DFT results

## Bi3Pt2Ca3 (space group Cmcm), (001) slab
r²SCAN results
WF: 4.34 eV

## Sn4CuPt2 (space group R-3m)
r2SCAN+rVV10 results
shear modulus: 36 GPa
Young modulus: 97 GPa

## HgNi8Co3P8O32 (space group P1)
r2SCAN+U results
ΔHf: -1.96 eV per atom

## AlSiCN (space group Pmc21), (010) slab
band alignment in G0W0 (on r2SCAN's bands) results
remark: about 0.8 eV more on a face of like energy
E_vac − E_VBM at the G0W0 level: 5.09 eV
EA (G0W0, most stable surface): 1.72 eV

## BeCN2 (space group I-4m2), K interstitial
r2SCAN, against HSE06's band edges results
donor CTL below the CB minimum: 2.10 eV
depth of the defect's deepest level from the nearer band edge: 2.10 eV
acceptor energy level EA measured from the top of the valence band: 2.90 eV

## Ni2ZrGdAs2 (space group P-3m1)
r²SCAN results
area-weighted mean surface energy from the Wulff construction: 1.408 J/m²
ECS flatness: 1.02
elongation of the equilibrium crystal shape: 1
Wadell sphericity of the Wulff polyhedron: 0.96
5 nm particle formation energy: -0.856 eV per atom

## Mo4N3 (space group I4/mmm), (100) slab
r²SCAN results
WF: 3.99 eV

## Hf4C3O (space group Cmmm), (201) slab
r2SCAN+rVV10 results
WF: 2.92 eV